DFT results

compound  case  theory  remark  result
the reaction MoO2I2* → MoOI2* + O* on Mo(321) precovered with 5.4 Al per nm²  1.11 nm² cell  rev-vdW-DF2  this method missed its lab check on clean surfaces' barriers  energy of the transition state relative to the gas-phase reactant -5.53 eV; energy of the transition state less that on the clean surface, both relative to the gas 1.34 eV
neutral Si–N hydrolysis of Si(NH2)3-NH2 (Si3N4 cluster model) in water  neat H₂O, 4 added explicit H₂O, associative route other than the lowest-lying one located  LC-ωPBE-D3(BJ)/SMD//B3LYP-D4  this method missed its lab check; ωB97M-V's Si-N barriers are far below those from measured etch rates  Gibbs energy barrier at 25 °C (largest rise from the reactants or any minimum reached first) 76.0 kJ/mol
isolated W adatom on Cu(100) with 25% Ti in the top layer  -  r2SCAN+rVV10  this method missed its lab check on metal adatoms; the adatom is metastable, as it's lower once it enters or rearranges the surface; the added element's arrangement is assumed  adsorption energy from the free atom (negative if bound) -4.666 eV
bare α-Al2O3(1-102)  ordered monolayer of the amine C6H7N (R-NH2 → RNH2*, R = phenyl), 2.74 molecules per nm², 2 per cell  optB88-vdW on rev-vdW-DF2 geometries  this kind of calculation missed its lab check; such changes were mostly too negative  change in work function on coating (the step in the vacuum level, with no band bending) -1.54 eV
amorphous oxide of In and Ga in the atomic ratio 1:1  Ga atom (bonded to 4 O at 1.85 to 1.90 Å) (the higher in coupling of 2 such), undefected host, quenched structure no. 7  HSE06 on r2SCAN geometries  such values missed their lab check; a learned potential made the glass  quadrupole coupling C_Q of ⁷¹Ga 16.0 MHz
one O2 molecule on free-standing monolayer 1H-MoS2 with a hole of one ring (three Mo and three S columns)  -  rev-vdW-DF2 on r2SCAN+rVV10 geometries  r2SCAN+rVV10 missed its lab check on the few such cases measured; the empty sheet may be in a higher spin state; one such state, which may not be the lowest  energy relative to the free gas (dissociated and chemisorbed) -6.71 eV
(10-10) slab in vacuum with 6 cation layers cleaved from bulk wurtzite ZnO (space group P6_3mc)  1 Be_Zn in a bare 2×1 cell of 34 Å², dopants in the first subsurface cation layer  r2SCAN on r2SCAN+rVV10 geometries  not checked against measurements  solution energy (taking up wurtzite BeO and giving off wurtzite ZnO) 0.427 eV per Be; change on doping in the vacuum-level step (face near the dopants minus far face) 0.07 eV
α-cristobalite SiO2(101) with a single-silanol density of 4.9 nm⁻²  band of the Si-O stretch of O bonded to In and Si (one mode per cell) at the reacting site before the step In-O-H* + HfCl4 → In-O-HfCl3* + HCl (earlier: InMe3 binds at O-H and loses Me as CH4, then H2O replaces the grafted group's Me with OH, releasing CH4 (twice)), in-plane cell area of 1.6 nm²  rev-vdW-DF2  such values missed their lab check in r2SCAN+rVV10  harmonic wavenumber 1008 cm-1